Computed values

crystal & space group & system & theory & average nearest-neighbour interatomic distance [Å] & geometric slab thickness excluding atomic radii [Å] & smallest interatomic separation [Å] \\
\hline
(1 0 0) MgGaNO surface & Pca2$_{1}$ & slab thickness = 8.4 Å & hybrid DFT (HSE06) & 1.881 & 6.658 & 1.790 \\
(1 1 0) RbKNaSb surface & F$\bar{4}$3m & slab thickness = 11.5 Å & hybrid DFT (HSE06) & 3.306 & 9.919 & 3.181 \\
(1 0 1) RhCo$_{2}$Ni$_{2}$Al$_{5}$ surface & P4/mmm & slab thickness = 11.2 Å & DFT-PBEsol & 2.431 & 10.59 & 2.356 \\
Mg2Pt4Pd2B & I4/mmm & (101) surface, 18.6 Å film & DFT (r2SCAN) & 2.238 & 16.46 & 2.048 \\
(1 0 0) Ni$_{7}$GaP$_{2}$ surface & I4/mmm & slab thickness = 7.2 Å & DFT (r2SCAN) & 2.234 & 5.470 & 2.160 \\
(0 1 0) Ti$_{3}$Pt$_{2}$NiGe$_{3}$ surface & Imm2 & slab thickness = 12.3 Å & DFT (r2SCAN) & 2.449 & 10.29 & 2.346 \\
(10$\bar{1}$0) HfTaN$_{2}$ surface & P$\bar{3}$m1 & slab thickness = 10.3 Å & DFT (r2SCAN) & 2.119 & 8.238 & 2.095 \\
(0 1 0) Nb$_{4}$Ni surface & Fmmm & slab thickness = 6.4 Å & DFT (r2SCAN) & 2.690 & 4.459 & 2.476 \\
(1 1 0) Nb$_{2}$Mo$_{2}$CN$_{3}$ surface & P2/m & slab thickness = 10.2 Å & DFT (r2SCAN) & 2.125 & 9.064 & 2.048 \\
(1 0 1) Mg$_{4}$SnSb surface & P4/mmm & slab thickness = 7.8 Å & DFT (r2SCAN) & 2.804 & 5.475 & 2.751 \\
(1 0 0) CaZnPtGe$_{2}$ surface & I$\bar{4}$m2 & slab thickness = 4.2 Å & DFT (r2SCAN) & 2.550 & 3.537 & 2.450 \\
(1 0 0) NbSn$_{2}$ surface & I4/mmm & slab thickness = 3.6 Å & DFT (r2SCAN) & 2.929 & 2.308 & 2.929 \\